DFT results

Within ωB97M-V//ωB97X-D3(BJ), the pre-reaction complex of the gas-phase reaction Si(CH<sub>3</sub>)<sub>3</sub>(OCH<sub>3</sub>) + Si(O)(OSiH<sub>3</sub>)<sub>3</sub> → Si(CH<sub>2</sub>)(CH<sub>3</sub>)<sub>2</sub>(OCH<sub>3</sub>) + Si(OH)(OSiH<sub>3</sub>)<sub>3</sub> (doublet; second reactant: a molecular model of a non-bridging oxygen, which is an Si-O radical; surface modeled: silica) (remark: not checked against measurements) is found to have an enthalpy at 298 K relative to the separated reactants of -42.4 kJ/mol.
gaseous Mg(NH2)2 (name: diamidomagnesium) was studied in binary-encounter-Bethe (BEB) theory on Hartree-Fock orbitals with an ωB97M-V threshold (remark: not checked against measurements), where its electron-impact ionization rate coefficient (Maxwellian electrons, kT = 2 eV) equals 5.1e-16 m³/s, its electron-impact ionization rate coefficient (Maxwellian electrons, kT = 3 eV) equals 3.1e-15 m³/s, its electron-impact ionization rate coefficient (Maxwellian electrons, kT = 5 eV) equals 1.6e-14 m³/s and its electron-impact ionization rate coefficient (Maxwellian electrons, kT = 10 eV) equals 7e-14 m³/s.
an isolated pair of neutral S and Au atoms (lowest electronic state found, head-on collision, by centre-of-mass energy) was studied in scalar-relativistic PBE0 (remark: not checked against measurements), where its distance of closest approach (at 1000 eV) equals 0.599 Å and its distance of closest approach (at 3000 eV) equals 0.4204 Å.
Within HSE06 hybrid DFT, Pb on Zr's site in monoclinic ZrO2 (P21/c) (in its lowest form at each charge) (remark: not checked against measurements) is found to have a change in formation energy at a hydrostatic volume change of -1.5% (charge -2, Fermi level at the valence band top) of 298 meV, a change in formation energy at a hydrostatic volume change of +1.5% (charge -2, Fermi level at the valence band top) of -295 meV, a change in formation energy at +2% biaxial strain in the (001) plane (charge -2, Fermi level at the valence band top) of -652 meV, a change in formation energy at -1% strain under uniaxial stress along [100] (charge -2, Fermi level at the valence band top) of 151 meV and a change in formation energy at +1% strain under uniaxial stress along [100] (charge -2, Fermi level at the valence band top) of -159 meV.
a near-interface N dangling bond back-bonded to two Si for Si<sub>3</sub>N<sub>4</sub> on Si(111) (at a depth of 3.1 Å in amorphous Si<sub>3</sub>N<sub>4</sub> from interface 2) was studied in HSE06 hybrid DFT (remark: one site in one model; one charge is only metastable; the glass itself may hold the carrier; this method missed its lab check), where its transition level above valence band of Si (0/-1) equals -0.74 eV, its transition level below conduction band of Si (0/-1) equals 1.86 eV, its transition level above valence band of amorphous Si3N4 (0/-1) equals 0.59 eV and its transition level below conduction band of amorphous Si3N4 (0/-1) equals 3.85 eV.
interstitial molecular O<sub>2</sub> in amorphous Ga<sub>2</sub>O<sub>3</sub> (site next to a void, relaxing at q = 0 to triplet O<sub>2</sub> with no O–metal bonds) was studied in HSE06 (relaxed in HSE06) (remark: a learned potential made the glass; not checked against measurements, and a related check on crystals missed; one site in one model), where its transition level below conduction band (0/-2) equals 1.28 eV, its transition level below conduction band (0/-1) equals 1.46 eV and its transition level below conduction band (-1/-2) equals 1.10 eV.
Within r2SCAN+rVV10, wurtzite GaN with Zn on 8.33% of the cation sites and Ti on 8.33% of the cation sites ((0001) film at 0% biaxial strain, one quasi-random Ga40Zn4Ti4N48 cell) (remark: not checked against measurements) is found to have a static permittivity perpendicular to c (at fixed strain) of 10.43 and a static permittivity along c (at fixed strain) of 12.26.
Within DD-PBE0 on HSE06 geometries, a copper-on-zinc substitution (Cu<sub>Zn</sub>) in ZnO (charge +1, spin 1, about C1 symmetry, nucleus: Zn with 4 O at 1.95 to 2.05 Å, 3.22 Å from the atom with the most spin) (remark: the isotropic part lacks core polarization) is found to have an isotropic ⁶⁷Zn hyperfine coupling a of -3.67 MHz and an axial ⁶⁷Zn hyperfine coupling b (A∥ = a + 2b) of 0.50 MHz.
the transition state in the aqueous oxidation of the Si-Ge bond of SiH2(GeH3)-GeH3 (a cluster model of SiGe) by H2SO5 (3 further explicit waters, etchant at 1 mol/L, its parts already together, one-step oxidation; at this point: Si-O forms, Ge-O forms, Si-Ge breaks, O-O breaks and 2 H transfers) was studied in ωB97M-V/SMD//B3LYP-D4, where its Si-Ge Wiberg bond order (bond to the leaving group) equals 0.79, its intrinsic atomic orbital charge on the central Si equals 0.46 e, its intrinsic atomic orbital charge on the leaving Ge equals 0.25 e and its Si-O Wiberg bond order (forming bond) equals 0.28.
Within r2SCAN+rVV10, the reaction Si2H6(g) → Si2H5* + H* (dissociative adsorption) at the two atoms of one dimer (bare Ge and bare Ge) on clean Ge(001)-(2×1) surface, ε<sub>xx</sub> = ε<sub>yy</sub> = +1.5% (2.64 nm² supercell) is found to have a length of the new Si-Ge bond in the product of 2.38 Å and a length of the new H-Ge bond in the product of 1.54 Å.
A fluorine-on-tellurium substitution (F<sub>Te</sub>) in ZnTe was studied in DD-RSH-CAM, where its distance from the F atom to its nearest neighbour, Zn (charge +1) equals 1.99 Å, its displacement of the F atom from the lattice site (charge +1) equals 0.80 Å, its distance from the F atom to its nearest neighbour, Zn (charge -1) equals 1.97 Å and its displacement of the F atom from the lattice site (charge -1) equals 1.16 Å.
Within RPBE//r2SCAN+rVV10, the removal of one surface atom as PtBr2(g) on initially bare Pt(111), after adsorbing 3.7 Br per nm² (0.80 nm² cell) (remark: not checked against measurements; an upper bound; r2SCAN+rVV10's magnetism here may be an artefact) is found to have a removal energy (at the easiest site found, with any ligands taken from the surface) of 3.24 eV.